DFT results

Within PBE, RuCo2NiSi8 in No. 10 (-3.6% biaxial strain in the (100) plane, other dimensions held) is found to have a density of states within about 0.4 eV of the Fermi level of 0.319 states/eV per atom, an energy relative to the unstrained cell of 45.76 meV/atom and a mean in-plane stress, positive in tension of -16.50 GPa.